rev-vdW-DF2 run on cyclo[CH2CH2CH2CHCH](ads) on Ni(111) (remark: this method missed its lab check) finished: adsorption energy (negative if bound) = -1.13 eV, formation energy (against CH4(g) and H2(g)) = 3.68 eV
ωB97M-V/SMD//B3LYP-D4 run on the aqueous cleavage of the Si-O bond of Si(OSiH3)2(OH)-OSiH3 (a cluster model of SiO2) by acetic acid, 3 further explicit waters, etchant at 1 mol/L, associative path (remark: this method missed its lab check; the change with temperature is unreliable) finished: Gibbs energy barrier at 80 °C (largest rise from the reactants or any minimum reached first) = 92.1 kJ/mol, log10 of the Eyring rate per bond in s⁻¹ (80 °C, 1 mol/L of etchant) = -0.8
HSE06 on r2SCAN geometries run on amorphous In-Ga-Zn oxide (In:Ga:Zn = 3:1:2), O atom (bonded to 4 In; 2.96 Å from the defect) at interstitial H (charge -1; as H on metal; nearest metals Ga at 1.8 Å, In at 1.8 Å, Zn at 2.9 Å, In at 3.0 Å and In at 3.3 Å) (remark: such values missed their lab check; a learned potential made the glass; usually not the lowest form at this charge) finished: quadrupole coupling C_Q of ¹⁷O = 1.34 MHz
HSE06 on r2SCAN+rVV10 geometries run on 8-formula-unit anatase TiO2 supercell with 3 Sn substituted for Ti, space group P2, single quasi-random configuration, relaxed stress-free cell (remark: not checked against measurements) finished: computed band gap = 3.98 eV
rev-vdW-DF2//r2SCAN+rVV10 run on Cl-covered Si(001)-2×1, reaction SiH4(g) + Cl* → H* + SiH3Cl(g) (exchange with a surface group; the two bonds swap partners) at a surface Si atom, 2.36 nm² cell (remark: not checked against measurements; includes a rearrangement after desorption) finished: desorption energy of the gaseous product = -0.10 eV
HSE06 (partly with r2SCAN force constants) + T-matrix and Boltzmann transport run on cubic boron nitride, Ga_B, BTE-RTA at 300 K, neutral defect density of 1e20 cm^-3 (remark: the same calculation in r2SCAN missed its lab check) finished: phonon frequency (below which 50% of the heat is carried) = 11 THz, phonon mean free path (below which 50% of the heat is carried) = 93 nm
DFT (r2SCAN) run on silicon nitride (Si3N4) (space group P63/m), (10-10) cleavage with H occupying interstitial sites on the fracture plane, structure type: β-Si3N4, 9.06 H/nm² = 2 per in-plane primitive cell, net cell charge: 0, interlayer distance at cut: 1.24 Å, termination: Si on both sides finished: rigid separation energy (at a rigid opening of 0.25 Å) = 0.353 J/m², rigid separation energy (at a rigid opening of 0.45 Å) = 0.874 J/m², rigid separation energy (at a rigid opening of 0.5 Å) = 1.013 J/m², rigid separation energy (at a rigid opening of 0.65 Å) = 1.427 J/m², rigid separation energy (at a rigid opening of 0.9 Å) = 2.067 J/m², rigid separation energy (at a rigid opening of 1.4 Å) = 2.703 J/m²
HSE06 on r2SCAN geometries run on amorphous InGaZnO4 with a low mass density of 5.53 g cm⁻³, Zn atom (bonded to 4 O at 1.99 to 2.11 Å), undefected host, quenched structure no. 3 (remark: such values missed their lab check; a learned potential made the glass) finished: quadrupole coupling C_Q of ⁶⁷Zn = -12.0 MHz
r2SCAN ΔSCF on r2SCAN+rVV10 geometries run on pristine RuAl (110) facet, C atom (bonded to 3 C, and to Ru of the surface) of intact adsorbed Pt(MeCp)Me3, θ = 1.00 nm⁻² (remark: not checked against measurements; partly dissociated, with a bond stretched by over 18%; at best metastable, as a reacted form is lower) finished: core-level C 1s binding-energy shift (relative to C bonded to 3 C and Pt in gaseous Pt(MeCp)Me3, after adding the adsorbate-free surface's work function) = -1.61 eV, initial-state part of the C 1s shift (relative to C bonded to 3 C and Pt in gaseous Pt(MeCp)Me3, after adding the adsorbate-free surface's work function) = 0.72 eV, final-state (screening) part of the C 1s shift (relative to C bonded to 3 C and Pt in gaseous Pt(MeCp)Me3, after adding the adsorbate-free surface's work function) = -2.33 eV
r2SCAN on HSE06 geometries run on ordered Hf0.5Zr0.5O2 (space group Pc), V_O–N_O complex, polar orthorhombic phase, Hf and Zr in alternate (001) planes, charge 0, spin 1/2, on the O site with 1 Hf and 2 Zr at a mean 2.11 Å and the O site with 2 Hf and 2 Zr at a mean 2.19 Å, about C1 symmetry, nucleus: Zr with 6 O at 2.10 to 2.22 Å, with the most spin finished: quadrupole coupling eQVzz/h of ⁹¹Zr = -53.9 MHz, net spin on the atom (in its Voronoi cell) = 0.310 electrons
transition-state theory on optB88-vdW//r2SCAN+rVV10 run on clean (111) surface of copper, (cyclopentadienyl)tris(dimethylamido)hafnium adsorbed on a full inhibitor layer of 1,2,4-triazole (bound by triazole → C2H2N3* + ½ H2; 5.4 per nm²), less one molecule per cell,, 1.48 nm² surface unit cell, gas-phase pressure of 10 Pa (remark: not checked against measurements; the inhibitors move aside, over an unknown barrier; with estimated vibrations) finished: log10 of the equilibrium fractional coverage by the intact molecule, ignoring reactions (250 °C) = -0.9
HSE06 on r2SCAN+rVV10 geometries run on self-supporting (110)-cut sheet of tetragonal anatase (I41/amd) TiO2 made up of 4 layers of cations, pristine surface (remark: not checked against measurements; the k-mesh can miss a band edge) finished: electron affinity (from the bulk band edge, mean of both faces) = 4.14 eV
transition-state theory on HSE06-D3(BJ)//r2SCAN+rVV10 run on hydroxylated monoclinic HfO2(001) surface with a bridging OH density of 7.6 nm⁻², reaction O-H* + (O)2HfCl2* → (O)3HfCl* + HCl (later ligand exchange; following O-H* + HfCl4 → O-HfCl3* + HCl and then O-H* + O-HfCl3* → (O)2HfCl2* + HCl; the grafted Hf is bonded to three O of the surface; one surface proton has also moved), surface cell area 1.06 nm² (remark: r2SCAN+rVV10 missed its lab check on barriers; may be largely strain; the products lie above the transition state; the saddle may be that of another motion) finished: log10 of the rate constant of crossing the barrier in s⁻¹ (100 °C) = -5.3, log10 of the rate constant of crossing the barrier in s⁻¹ (200 °C) = -1.2, log10 of the rate constant of crossing the barrier in s⁻¹ (300 °C) = 1.5, log10 of the rate constant of crossing the barrier in s⁻¹ (400 °C) = 3.4
HSE06 ΔSCF run on SiO2 on the polar faces of 4H-SiC, O atom (bonded to 2 Si at 1.62 to 1.63 Å with an angle of 145°; 3.5 Å from the defect's centre; 3.8 Å into the amorphous SiO2 from the interface at the Si face (0001) of 4H-SiC) at a Si dangling bond (backed by three O) (charge -1; 4.7 Å into the amorphous SiO2 from the interface at the Si face (0001) of 4H-SiC) in a stack (remark: atoms' shifts narrowly missed their lab check; one small model of the interface) finished: core-level O 1s binding-energy shift (relative to the mean line inside the amorphous SiO2 without the defect) = -1.11 eV
a mean-field microkinetic model on RPBE//rev-vdW-DF2 (worse than guessing on published processes) run on thermal ALD of RhAl on Al/Rh-terminated RhAl(110) from Rh(CH2CHCH2)(CO)2, then Al(CH3)2Cl, then H2, doses: 10 Pa for 2 s then 100 Pa for 10 s then 100 Pa for 10 s, with 5 s purges (remark: this model missed its lab check; the model has no sink for the precursor's carbon, so any that stays limits growth) finished: lowest temperature of the ALD window (scanned from 50 to 400 °C) = 400 °C
rev-vdW-DF2//r2SCAN+rVV10 run on In(NMe2)3 adsorbed on bare bixbyite In2O3(111), coverage 0.56 per nm², intact (remark: not checked against measurements; counts from the monomer, though the vapour can be largely dimers) finished: adsorption energy (negative if bound) = -3.27 eV
r2SCAN+rVV10 run on Fe-doped monoclinic ZrO2 (P21/c) with Fe on 12.5% of cation sites and charge-compensating vacancies on 3.12% of O sites, fully relaxed, single Zr28Fe4O62 SQS (remark: not checked against measurements) finished: energy relative to the polar Pca21 phase = -25.9 meV per formula unit
TASK run on interstitial H near the interface of SiO2 on Si(110), 5.2 Å into the amorphous SiO2 from interface 2, bonded to 1 O at charge +1, bonded to 1 Si at charge -1 (remark: one site in one model; its depth differs with its charge; the same calculation in HSE06 missed its lab check) finished: transition level above valence band of Si (+1/-1) = 0.94 eV
r2SCAN+rVV10 run on metal–ferroelectric–metal stack (P4mm PbTiO3 (001) film, VN (001) electrodes, short-circuited), 17 cation planes thick, ending in TiO2, rock-salt VN strained to fit the film, abrupt single-domain model (remark: not checked against measurements) finished: lower principal strain of the electrode to fit the film (positive if tensile) = -5.3 %, higher principal strain of the electrode to fit the film (positive if tensile) = -5.3 %
ωB97M-V/SMD//B3LYP-D4 run on aqueous cleavage of the Ge-O bond of Ge(OH)3-OSi(OH)3 (a cluster model of SiGe's oxide) by H2O2 (keeping its O-O bond), 3 extra explicit H2O, [etchant] = 1 M, associative pathway (remark: this method missed its lab check) finished: gas-phase electronic part of the Gibbs energy barrier at 25 °C = -56.6 kJ/mol, continuum solvation part of the Gibbs energy barrier at 25 °C = 38.1 kJ/mol, zero-point part of the Gibbs energy barrier at 25 °C = 10.1 kJ/mol, thermal enthalpy part of the Gibbs energy barrier at 25 °C = -3.5 kJ/mol, entropic (-TΔS) part of the Gibbs energy barrier at 25 °C = 62.8 kJ/mol
r2SCAN+rVV10 run on α-cristobalite SiO2(101) with 4.9 single Si-OH groups per nm², reaction O-SiMe3* + SiH(NMe2)3 → O-SiH(NMe2)2* + SiMe3(NMe2) (inhibitor's displacement; following O-H* + SiMe3(NMe2) → O-SiMe3* + HNMe2; the grafted Si is bonded to one O of the surface), surface cell area 1.63 nm² (remark: not checked against measurements; a higher saddle may lie on the way) finished: activation barrier (from the adsorbed state) = 2.49 eV, transition-state energy (relative to the separated reactants) = 1.44 eV, reverse barrier (from the adsorbed products) = 1.98 eV, overall barrier (largest rise from any state to a later one, desorption included) = 2.49 eV
hybrid DFT (HSE06) run on interstitial O in amorphous In-Ga-Zn oxide (In:Ga:Zn = 10:1:1), mean over 3 sites with 3 In + 1 Zn around the defect's anion, Fermi level at the conduction band minimum, against ½O2 (remark: a learned potential made the glass; not checked against measurements, and a related check on crystals missed) finished: formation energy (charge -2) = -0.45 eV
hybrid DFT (HSE06) run on interstitial H near the interface of Al2O3 on As-terminated In0.5Ga0.5As(001), 9.2 Å into the In0.5Ga0.5As from interface 1, the upper As-terminated (001) face of In0.5Ga0.5As against Al2O3, bonded to 1 As + 1 In at charge +1, bonded to 1 Ga at charge -1 (remark: one site in one model; its depth differs with its charge; this method missed its lab check) finished: effective correlation energy U (charge 0) = -0.72 eV
r2SCAN-D4//ωB97X-D3(BJ) run on the gas-phase dissociative electron attachment e⁻ + IrH2Cl2 → IrHCl2⁻ + H (remark: not checked against measurements) finished: thermochemical threshold energy at 0 K = 0.04 eV